DFT results

Within r2SCAN+rVV10, SiMe3(NMe2) adsorbed on Si(100)-(2×1), with one Br on each dimer atom (not dissociated, surface concentration 0.85E14 cm-2) is found to have a closest nonbonded contact between adsorbate N and surface Br of 3.02 Å.